Computed values

We ran PBE on the Cu(Ni) defect in rammelsbergite (NiAs₂) (1-in-8 replacement) and found that its density of states within about 0.4 eV of the Fermi level is 0.382 states/eV per atom.
When In substituting for Sn in a sheet of SnO (5.56% In) is calculated with PBE+D3(BJ) (remark: doubtful), the density of states within about 0.4 eV of the Fermi level is 0.088 states/eV per atom.
When a vanadium substitutional on chromium in W₂MoCrN₄ in #164 (1-in-4 replacement) is calculated with vdW-DF-cx (remark: doubtful), the density of states within about 0.4 eV of the Fermi level is 0.465 states/eV per atom, the spin polarisation near the Fermi level is 6.03 %, the net spin moment of the cell is 1.334 μB and the largest spin moment on one atom is 0.936 μB.
We ran GFN1-xTB (tight binding) on a neutral C interstitial in Nb3S4 in P63/m (28-atom cell) and found that its density of states within about 0.4 eV of the Fermi level is 0.733 states/eV per atom.